DFT results

Cu2SnO5 (P21/c) | r2SCAN+rVV10 | volumetric mass density: 6.58 g/cm³ | formation energy with respect to competing phases: 58 meV per atom | cohesive energy (E_coh): 4.34 eV atom⁻¹